DFT results

clean m-HfO<sub>2</sub>(001), C atom (bonded to 2 C and O) of intact adsorbed hexafluoroacetylacetone (enol), adsorbate coverage of 0.95 per nm² / r²SCAN ΔSCF on r²SCAN+rVV10 geometries (remark: its lab check passed, but had no case like this; the surface is metastable, as it has a lower form; at best metastable, as a reacted form is lower; a bond of the surface opens) / core-level C 1s binding energy (from the vacuum level of the adsorbate-free surface, calibrated to one measured line) 292.56 eV
α-cristobalite SiO2(101) with 4.9 single silanols per nm², C atom (in C4H12NOSi; bonded to 3 H and C; one of 3 alike) of the adsorbed product of the step O-SiH2(NHtBu)* + OH → O-SiH(NHtBu)(OH)* + H (earlier: SiH2(NHtBu)2 binds at O-H and loses NHtBu as tBuNH2), coverage 0.61 per nm² / r²SCAN ΔSCF on r²SCAN+rVV10 geometries (remark: its lab check passed, but had no case like this; the product may have lower forms) / core-level C 1s binding energy (from the vacuum level of the adsorbate-free surface, calibrated to one measured line) 290.27 eV